Computed values

| Compound | Space group | Functional | Remark | Highest-frequency Γ mode without LO–TO splitting [1/cm] |
|---|---|---|---|---|
| FeCl2 | C2/m | r2SCAN+U+rVV10 | without LO-TO splitting | 269 |